DFT (PBE) predicts that a neutral B interstitial in YPtBi (F-43m) (24-atom cell, from the pure elements) (remark: doubtful: it includes the strain energy of another functional's geometry) has an E_f of 3.5 eV.
DFT (r2SCAN) predicts that Ag_In^{×} in double perovskite caesium silver indium bromide (relative to the pure elements, supercell of 40 atoms) (remark: doubtful) has an E_f of 2.9 eV.
DFT (PBEsol) predicts that In_Al^{×} in orthorhombic In2AlN3 (Cmc21) (relative to the pure elements, supercell of 36 atoms) has an E_f of 3.3 eV.
SevenNet-l3i5 (machine-learned potential) gives V_Al^{×} (site 2 of 4) in monoclinic InAl4P5 (Cm) (relative to the pure elements, supercell of 30 atoms) an E_f of 4.1 eV.
AM05 gives O_i^{×} in zinc-blende gallium bismide (F-43m) (Ga-rich case, periodic cell with 32 atoms) (remark: doubtful: it includes the strain energy of another functional's geometry) an E_f of -0.9 eV.
DFT (PBEsol) predicts that a neutral O vacancy (next to 1 Mg and 3 Zn) in MgZnO2 (P3m1) (36-atom cell, from the pure elements) has an E_f of 4.3 eV.
DFT (LDA) predicts that V_Si^{×} (site 4 of 8) in triclinic SnGe3Si8 (P1) (relative to the pure elements, supercell of 24 atoms) (remark: doubtful: it includes the strain energy of another functional's geometry) has an E_f of 2.7 eV.
DFT (r2SCAN) gives Se_S^{×} in tetragonal Zn4Se2TeS (I-42m) (relative to the pure elements, supercell of 32 atoms) an E_f of 0.3 eV.
DFT (PBEsol) gives V_Sn^{×} in tetragonal cobalt distannide (I4/mcm) (Sn-rich case, periodic cell with 24 atoms) an E_f of 1.6 eV.
DFT (PBE) gives B_N^{×} in tetragonal boron nitride (I-4m2) (biaxially strained by -2% in the (001) plane, supercell of 32 atoms, nitrogen-rich) an E_f of 10.2 eV.
DFT (PBEsol) gives a neutral In interstitial in InAl2Sb3 (P3m1) (36-atom cell, from the pure elements) (remark: doubtful) an E_f of 1.6 eV.
PW91 predicts that Si_Co^{×} in B20 cobalt monosilicide (Si-rich case, periodic cell with 32 atoms) has an E_f of 2.5 eV.
PET-OMat-S (machine-learned potential) gives a neutral As vacancy in InGa3P3As (P3m1) (32-atom cell, from the pure elements) an E_f of 2.9 eV.
DFT (PBEsol) gives Li_i^{×} in monoclinic In3Ga2As5 (Cm) (relative to the pure elements, supercell of 30 atoms) (remark: doubtful) an E_f of -0.2 eV.
MACE-MPA-0 (machine-learned potential) predicts that V_Al^{×} (site 2 of 4) in rhombohedral Al4GaN5 (R3m) (relative to the pure elements, supercell of 40 atoms) has an E_f of 8.8 eV.
DFT (PBEsol) gives V_Te^{×} in rhombohedral BeTiCTe (R3m) (relative to the pure elements, supercell of 28 atoms) an E_f of 0.6 eV.
DFT (PBEsol) gives a neutral Rh vacancy in RuRhCoAl3 (Amm2) (24-atom cell, from the pure elements) an E_f of 2.5 eV.
LAK predicts that V_Si^{×} (site 3 of 8) in orthorhombic GeSi15 (Amm2) (Si-rich case, periodic cell with 32 atoms) (remark: doubtful: it includes the strain energy of another functional's geometry) has an E_f of 3.8 eV.
DFT (PBE) predicts that Ta_Ti^{×} in orthorhombic TiSiTaC3 (Imm2) (relative to the pure elements, supercell of 30 atoms) has an E_f of 0.6 eV.
DFT (PBE) gives V_O^{×} (next to 3 Cu and 1 Li) in monoclinic LiCuO (C2/m) (relative to the pure elements, supercell of 24 atoms) an E_f of 3.2 eV.
DFT (LDA) predicts that a neutral Sc vacancy in ScInAl2N4 (I-4) (32-atom cell, from the pure elements) (remark: doubtful: it includes the strain energy of another functional's geometry) has an E_f of 9.4 eV.
DFT (r2SCAN) predicts that V_Se^{×} (site 1 of 4) in rhombohedral Cd5ZnSe6 (R3) (relative to the pure elements, supercell of 24 atoms) (remark: doubtful: it includes the strain energy of another functional's geometry) has an E_f of 3.3 eV.
DFT (PBE) predicts that V_Te^{×} (site 1 of 3) in monoclinic SnGe3Te4 (Cm) (relative to the pure elements, supercell of 24 atoms) has an E_f of 2.0 eV.
DFT (PBEsol) predicts that a neutral Cd vacancy (site 2 of 2) in Cd2HgZn2S5 (R3m) (30-atom cell, from the pure elements) has an E_f of 3.5 eV.
PET-OMat-S (machine-learned potential) gives Na_i^{×} in tetragonal Na2Zn2AsSb (P4mm) (relative to the pure elements, supercell of 24 atoms) an E_f of 0.9 eV.
SevenNet-l3i5 (machine-learned potential) predicts that V_Li^{×} in trigonal LiGaSSe (P3m1) (relative to the pure elements, supercell of 36 atoms) has an E_f of 2.0 eV.
vdW-DF-cx predicts that V_Y^{×} in rhombohedral Y2ScAlO6 (R-3) (relative to the pure elements, supercell of 40 atoms) (remark: doubtful: it includes the strain energy of another functional's geometry) has an E_f of 12.9 eV.
DFT (PBEsol) predicts that a neutral Be interstitial in LiBeP (P4/nmm) (48-atom cell, from the pure elements) (remark: doubtful: it includes the strain energy of another functional's geometry) has an E_f of 3.6 eV.
DFT (PBE) gives a neutral S vacancy (site 3 of 4) in W3S4Se2 (Cm) (27-atom cell, from the pure elements) (remark: doubtful: it includes the strain energy of another functional's geometry) an E_f of 3.0 eV.
DFT (PBE) predicts that Al_In^{×} in rhombohedral CdInAlO4 (R3m) (relative to the pure elements, supercell of 28 atoms) (remark: doubtful: it includes the strain energy of another functional's geometry) has an E_f of -2.9 eV.
DFT (PBEsol) predicts that V_Ag^{×} in cubic MgAg6Cl8 (Fm-3m) (relative to the pure elements, supercell of 30 atoms) has an E_f of 0.2 eV.
DFT (r2SCAN) predicts that a neutral P-on-Ga antisite in GaAlP2 (I-42d) (32-atom cell, from the pure elements) has an E_f of 3.0 eV.